Computed values

According to optB88-vdW, Mg2CuAs2O8 [P-1] has a net magnetization of 0.08 μB per atom.
At the HSE06 level, Rh5FeMg4 [No. 123] shows a net magnetization of 0.48 μB per atom.
At the LDA level, the (10-11) face of Ni2Y2Se [No. 166] (thickness t = 13.4 Å) shows a net magnetization of 0.00 μB per atom.
At the r2SCAN level, the (001) face of inverse trirutile Cr2TeO6 (thickness t = 13.7 Å) shows a net magnetization of 0.52 μB per atom.
According to HSE06, the (110) face of Al3ZnCo2 [No. 123] (thickness t = 4.0 Å) has a net magnetization of 0.46 μB per atom.
According to optB86b-vdW, Co2VSiGe [Cmcm] has a net magnetization of 0.18 μB per atom.
According to PBEsol, the (110) face of Pt2Co [No. 141] (thickness t = 6.7 Å) has a net magnetization of 0.90 μB per atom.
According to HSE06, the (110) face of Al3Rh2Fe [No. 123] (thickness t = 4.1 Å) has a net magnetization of 0.38 μB per atom.